Calculated properties

Within PET-OMat-S (machine-learned potential), Ni2AgAl3 in P3m1, No. 156 (remark: without LO-TO splitting) is found to have an ω_max(Γ) of 366 cm-1.